Simulation summary

crystal, case, functional, shortest Rh(adsorbate)–Rh(surface) bond length [angstrom], closest Cl(ads)–Rh(surf) contact [angstrom], longest Rh-Cl bond length in the adsorbate [angstrom]
RhCl₃ adsorbed on Rh(111) with a precoverage of 9.9 CO nm⁻², slab area 1.01 × 10⁻¹⁴ cm² per cell, rev-vdW-DF2, 2.62, 2.40, 2.29